Compound, Symmetry, Functional, Formation energy [eV per atom]
CaRu3Ge2, P6/mmm, DFT (r2SCAN), -0.3
Cr3ReO7F, Amm2, DFT (r2SCAN), -2.3
Mn2O(SO4), C2/m, r2SCAN+U, -1.9
lanthanum platinum silicide La3PtSi6, Cmcm, DFT (r2SCAN), -0.9
cesium nickel fluoride Cs7Ni2F11, Cmmm, r2SCAN+U, -2.7
Ba3SiO, Pm-3m, r2SCAN+rVV10, -1.4
Cr(SO4)F, I-4, DFT (r2SCAN), -2.0
Rb2AgTaSe4, C2, DFT (r2SCAN), -1.1
Hf2As4O13F2, C2, r2SCAN+rVV10, -2.2
RbTlCl2F2, Cmcm, HSEsol, -1.8
Sc5CAs3, P63/mcm, DFT (r2SCAN), -1.2
intermetallic CsCaBi, Pnma, HSEsol, -0.8
lithium tantalum oxide Li3TaO4, P2/c, DFT-PBE, -2.5
BC3, R-3m, rev-vdW-DF2, 0.2
BaMg4GeSb2, R-3m, DFT (r2SCAN), -0.7
Sb2OS2, Pnma, r2SCAN+D4, -0.6